Simulation summary

When Ti diffusion along the Σ5 (001) twist grain boundary in bcc Mo is calculated with GGA-PBEsol (remark: the same calculation in r2SCAN missed its lab check), the Em of the substitutional Ti–Mo vacancy pair along [310] is 1.26 eV, the Em of the substitutional Ti–Mo vacancy pair along [-130] is 1.26 eV, the energy barrier for Ti interstitial or interstitialcy migration along [310] is 1.31 eV and the energy barrier for Ti interstitial or interstitialcy migration along [-130] is 1.31 eV.